Simulation summary

Cr3Ta3C2N4 in P3m1, No. 156 | PBEsol+SOC | density of states within about 0.4 eV of the Fermi level 0.532 states/eV per atom | largest spin moment on one atom 2.674 μB | largest orbital moment on one atom, in size 0.027 μB
CuSrO6I in P-31c, No. 163, -2% biaxial strain in the (0001) plane | PBEsol (remark: doubtful: the average over energy may be far from the value at the Fermi level itself, and can even change the other way) | density of states within about 0.4 eV of the Fermi level 0.557 states/eV per atom